At the HSE06 level, Ta_W in free-standing monolayer 2H-WS2 under 4% biaxial tensile strain (remark: such sites, shapes and spins missed their lab check) shows a total spin magnetisation (q = -1) of 0.0 μ_B, a Ta–S bond length to the nearest neighbor (q = -1) of 2.47 Å and a Bader partial charge on the Ta atom, cell charge -1 of 1.90 e.

According to HSE06+D3(BJ), Mo_Al near the amorphous Al2O3/MoS2 monolayer heterointerface (2.0 Å into the amorphous Al2O3 from interface 1, at a site bonded to 4 O) (remark: one site in one model; the defect moves or rebonds away from this site) has a total spin magnetic moment (q = +3) of 0.00 μ_B, a d_min of the Mo atom (bond to O, q = +3) of 1.672 Å and a partial charge of the molybdenum atom from intrinsic atomic orbitals, charge state +3 of 1.91 e.

At the RPBE-D3(0) on r²SCAN+rVV10 geometries level, a defect-free freestanding 1H-WS2 monolayer with one H atom on it (where it lands) shows a net magnetic moment of 1 μ_B.

According to HSE06, missing In atom with H added, near the boundary of amorphous HfO2 on amorphous In2O3 (0.8 Å into the amorphous In2O3 from interface 1) (remark: one site in one model) has a total spin magnetic moment (q = +3) of 1 μ_B, a d_min of the H atom (bond to O, q = +3) of 0.966 Å, a partial charge of the hydrogen atom from intrinsic atomic orbitals, charge state +3 of 0.39 e and a maximum on-site spin moment from Hirshfeld partitioning, on O, charge state +3 of 0.50 μ_B.

At the HSE06 level, interstitial O near the interface of amorphous HfO2 on amorphous SiO2 (3.4 Å into the amorphous HfO2 from interface 2, bonded to 2 O at charge +2, bonded to 4 Hf at charge -2) (remark: one site in one model; its depth differs with its charge) shows a total spin magnetic moment (q = +1) of 1 μ_B, a distance from the O atom to its nearest bonded neighbour, O, charge state +1 of 1.316 Å, a partial charge of the oxygen atom from intrinsic atomic orbitals, charge state +1 of -0.08 e and a maximum on-site spin moment from Hirshfeld partitioning, on O, charge state +1 of 0.62 μ_B.

According to HSE06, missing O atom with F added, near the boundary of amorphous ZrO2 on amorphous Al2O3 (5.2 Å into the amorphous Al2O3 from interface 1) (remark: one site in one model) has a total spin magnetic moment (q = +2) of 1 μ_B, a d_min of the F atom (bond to Al, q = +2) of 1.786 Å, a partial charge of the fluorine atom from intrinsic atomic orbitals, charge state +2 of -0.47 e and a maximum on-site spin moment from Hirshfeld partitioning, on O, charge state +2 of 0.79 μ_B.

At the HSE06 level, interstitial O near the interfaces of SiO2 on 4H-SiC(0001) and (000-1) (3.1 Å into the amorphous SiO2 from interface 1, the Si face, (0001), of 4H-SiC against SiO2, bonded to 1 O + 1 Si at charge 0, bonded to 2 Si at charge -2) (remark: one site in one model) shows a total spin magnetic moment (q = -2) of 0.00 μ_B, a d_min of the O atom (bond to Si, q = -2) of 1.610 Å and a partial charge of the oxygen atom from intrinsic atomic orbitals, charge state -2 of -0.96 e.

At the HSE06 level, an O vacancy near the interfaces of HfO2 over SiO2 on Si(001) (3.6 Å into the amorphous HfO2 from interface 3, the second interface of SiO2 with HfO2, at a site bonded to 3 Hf) (remark: one site in one model) shows a total spin magnetic moment (q = +1) of 1 μ_B, a minimum Hf–Hf distance across the vacancy (q = +1) of 3.24 Å and a maximum on-site spin moment from Hirshfeld partitioning, on Hf, charge state +1 of 0.43 μ_B.

At the HSE06+D3(BJ) level, S_O near the amorphous HfO2/WS2 monolayer heterointerface (0.7 Å into the amorphous HfO2 from interface 1, at a site bonded to 2 Hf) (remark: one site in one model) shows a total spin magnetic moment (q = +2) of 0.00 μ_B, a d_min of the S atom (bond to O, q = +2) of 1.808 Å and a partial charge of the sulfur atom from intrinsic atomic orbitals, charge state +2 of -0.04 e.

At the HSE06+D3(BJ) level, an O dangling bond (backed by one Si) with added H near the interface of amorphous SiO2 on monolayer MoS2 (0.5 Å into the amorphous SiO2 from interface 1) (remark: one site in one model) shows a total spin magnetic moment (q = 0) of 0.00 μ_B.

At the HSE06 level, a regular Si-Si bond with added NH near the interface of Si4O5N2 on Si(001) (0.1 Å into the amorphous Si4O5N2 from interface 2) (remark: one site in one model; the passivant doesn't stay bonded at the defect; the defect moves or rebonds away from this site) shows a total spin magnetic moment (q = 0) of 0.00 μ_B.

At the HSE06 level, an N vacancy near the interface of pseudomorphic Al0.5Ga0.5N on GaN(0001) (3.6 Å into the GaN from interface 2, the N face, (000-1), of GaN against Al0.5Ga0.5N, at a site bonded to 4 Ga) (remark: one site in one model) shows a total spin magnetic moment (q = +3) of 0.00 μ_B and a minimum Ga–Ga distance across the vacancy (q = +3) of 3.87 Å.

According to HSE06, Al substituting for Ga, with F added, near the a-HfO2/a-InGaZnO4 interface (1.0 Å into the amorphous InGaZnO4 from interface 1) (remark: one site in one model; the passivant doesn't stay bonded at the defect) has a total spin magnetic moment (q = 0) of 1 μ_B and a maximum on-site spin moment from Hirshfeld partitioning, on O, charge state 0 of 0.67 μ_B.

At the HSE06 level, As_Ga near the Al2O3/As-terminated GaAs(001) interface (8.1 Å into the GaAs from interface 2, the lower As-terminated (001) face of GaAs against Al2O3, at a site bonded to 4 As) (remark: one site in one model) shows a total spin magnetic moment (q = +2) of 0.00 μ_B, a distance from the As atom to its nearest bonded neighbour, As, charge state +2 of 2.470 Å and a partial charge of the arsenic atom from intrinsic atomic orbitals, charge state +2 of 0.30 e.

At the HSE06 level, V_O+N near the SiO2-on-Si(001) interface (model 3) (5.6 Å into the amorphous SiO2 from interface 1) (remark: one site in one model) shows a total spin magnetic moment (q = -1) of 0.00 μ_B, a d_min of the N atom (bond to Si, q = -1) of 1.613 Å and a partial charge of the nitrogen atom from intrinsic atomic orbitals, charge state -1 of -1.24 e.

According to HSE06, N substituting for O, with H added, near the a-Al2O3/a-InGa3Zn2O8 interface (6.3 Å into the amorphous InGa3Zn2O8 from interface 1) (remark: one site in one model; the passivant doesn't stay bonded at the defect) has a total spin magnetic moment (q = +5) of 1 μ_B and a maximum on-site spin moment from Hirshfeld partitioning, on N, charge state +5 of 0.49 μ_B.

According to HSE06, Hf on Si's site near the interface of Hf0.5Zr0.5O2/SiO2 on Si(001) (2.5 Å into the amorphous SiO2 from interface 2, the first interface of SiO2 with Hf0.5Zr0.5O2, at a site bonded to 4 O) (remark: one site in one model) has a total spin magnetic moment (q = 0) of 0.00 μ_B, a d_min of the Hf atom (bond to O, q = 0) of 1.900 Å and a partial charge of the hafnium atom from intrinsic atomic orbitals, charge state 0 of 1.65 e.

At the HSE06 level, oxygen interstitial near the heterointerface of an amorphous Al2O3 film on amorphous InGaZn4O7 (4.4 Å into the amorphous Al2O3 from interface 1, bonded to 3 Al at charge +2, bonded to 4 Al at charge -2) (remark: one site in one model; the defect moves or rebonds away from this site; its depth differs with its charge) shows a total spin magnetic moment (q = +1) of 1 μ_B, a d_min of the O atom (bond to Al, q = +1) of 1.789 Å, a partial charge of the oxygen atom from intrinsic atomic orbitals, charge state +1 of -0.91 e and a maximum on-site spin moment from Hirshfeld partitioning, on O, charge state +1 of 0.53 μ_B.

At the HSE06 level, V_Si near the SiO2/Si0.75Ge0.25(001) interface (Si0.75Ge0.25 strain-relaxed) (1.2 Å into the Si0.75Ge0.25 from interface 1, at a site bonded to 1 Ge + 1 O + 2 Si) (remark: one site in one model; its rebonding leaves an atom further out short of a bond) shows a total spin magnetic moment (q = -2) of 0.00 μ_B and a shortest distance between neighbouring atoms across the vacancy, Si-Ge, charge state -2 of 2.55 Å.

At the HSE06+D3(BJ) level, an O vacancy with added 2 H near the interface of amorphous Al2O3 on SnO(001) (2.7 Å into the SnO from interface 1) (remark: one site in one model) shows a total spin magnetic moment (q = 0) of 0.00 μ_B.

According to HSE06, an O vacancy near the amorphous SiO2/β-Ga2O3(-201) interface (4.2 Å into the amorphous SiO2 from interface 2, at a site bonded to 2 Si) (remark: one site in one model) has a total spin magnetic moment (q = +1) of 1 μ_B, a minimum Si–Si distance across the vacancy (q = +1) of 4.61 Å and a maximum on-site spin moment from Hirshfeld partitioning, on Si, charge state +1 of 0.71 μ_B.

At the HSE06 level, an O vacancy with added S near the interface of Al2O3 on As-terminated In0.5Ga0.5As(001) (1.0 Å into the amorphous Al2O3 from interface 1, the upper As-terminated (001) face of In0.5Ga0.5As against Al2O3) (remark: one site in one model) shows a total spin magnetic moment (q = 0) of 0.00 μ_B, a d_min of the S atom (bond to Al, q = 0) of 2.192 Å and a partial charge of the sulfur atom from intrinsic atomic orbitals, charge state 0 of -0.43 e.

At the HSE06 level, Ga replacing Si near the interface of Si3N4 on the polar GaN surfaces (0.8 Å into the amorphous Si3N4 from interface 2, the N face, (000-1), of GaN against Si3N4, at a site bonded to 4 N) (remark: one site in one model) shows a total spin magnetic moment (q = -1) of 0.00 μ_B, a d_min of the Ga atom (bond to N, q = -1) of 1.839 Å and a partial charge of the gallium atom from intrinsic atomic orbitals, charge state -1 of 0.82 e.

At the HSE06 level, H interstitial close to the Si(001)/Si2N2O interface (0.4 Å into the amorphous Si2N2O from interface 2, bonded to 1 N at charge +1, bonded to 1 N at charge -1) (remark: one site in one model; the H stays a proton, with its electrons on the stack's own atoms) shows a total spin magnetic moment (q = -1) of 0.00 μ_B, a d_min of the H atom (bond to N, q = -1) of 1.009 Å and a partial charge of the hydrogen atom from intrinsic atomic orbitals, charge state -1 of 0.32 e.

At the HSE06 level, a Ga dangling bond (backed by three N) with Ge in place of the Ga near the interface of SiO2 on the polar faces of Al0.25Ga0.75N (0.5 Å into the Al0.25Ga0.75N from interface 1, the metal face, (0001), of Al0.25Ga0.75N against SiO2) (remark: one site in one model; the defect moves or rebonds away from this site) shows a total spin magnetic moment (q = +2) of 0.00 μ_B, a d_min of the Ge atom (bond to O, q = +2) of 1.802 Å and a partial charge of the germanium atom from intrinsic atomic orbitals, charge state +2 of 1.37 e.

According to HSE06+D3(BJ), an S vacancy near the interface of amorphous HfO2 on monolayer MoS2 (1.5 Å into the monolayer MoS2 from interface 1, at a site bonded to 3 Mo) (remark: one site in one model) has a total spin magnetic moment (q = -2) of 2 μ_B, a minimum Mo–Mo distance across the vacancy (q = -2) of 3.15 Å and a maximum on-site spin moment from Hirshfeld partitioning, on Mo, charge state -2 of 0.68 μ_B.

At the HSE06 level, the oxygen vacancy with added NH near the interface of HfO2 on silicon(001) (0.3 Å into the amorphous HfO2 from interface 1, the upper (001) face of Si against HfO2) (remark: one site in one model) shows a total spin magnetic moment (q = 0) of 0.00 μ_B.

At the HSE06 level, a C dangling bond (backed by three Si) with added OH near the interface of Al2O3 on 4H-SiC(0001) (1.1 Å into the 4H-SiC from interface 2, the C face, (000-1), of 4H-SiC against Al2O3) (remark: one site in one model; the passivant also bonds to other atoms; the passivant doesn't stay bonded at the defect; the defect moves or rebonds away from this site; its depth differs with its charge) shows a total spin magnetic moment (q = +1) of 1 μ_B and a maximum on-site spin moment from Hirshfeld partitioning, on C, charge state +1 of 0.15 μ_B.

According to HSE06, an O vacancy with added NH near the a-HfO2/a-InGaZn4O7 interface (0.2 Å into the amorphous HfO2 from interface 1) (remark: one site in one model; the passivant doesn't stay bonded at the defect; the defect moves or rebonds away from this site) has a total spin magnetic moment (q = +5) of 1 μ_B and a maximum on-site spin moment from Hirshfeld partitioning, on N, charge state +5 of 0.52 μ_B.

According to HSE06, interstitial H near the interface of SiO2 on relaxed Si0.25Ge0.75(001) (1.8 Å into the Si0.25Ge0.75 from interface 2, bonded to 1 Ge + 1 Si at charge +1, bonded to 1 Si at charge -1) (remark: one site in one model) has a total spin magnetic moment (q = -1) of 0.00 μ_B, a d_min of the H atom (bond to Si, q = -1) of 1.503 Å and a partial charge of the hydrogen atom from intrinsic atomic orbitals, charge state -1 of -0.16 e.

According to HSE06, a C dangling bond (backed by three C) near the SiO2/diamond(111) interface (0.9 Å into the diamond from interface 1) (remark: one site in one model) has a total spin magnetic moment (q = -1) of 0.00 μ_B, a distance from the C atom to its nearest bonded neighbour, C, charge state -1 of 1.495 Å and a partial charge of the carbon atom from intrinsic atomic orbitals, charge state -1 of -0.45 e.

At the HSE06 level, missing O atom with H added, near the boundary of amorphous SiO2 on amorphous InGaZnO4 (0.1 Å into the amorphous SiO2 from interface 2) (remark: one site in one model; the passivant doesn't stay bonded at the defect; its depth differs with its charge) shows a total spin magnetic moment (q = +3) of 0.00 μ_B, a d_min of the H atom (bond to O, q = +3) of 0.978 Å and a partial charge of the hydrogen atom from intrinsic atomic orbitals, charge state +3 of 0.38 e.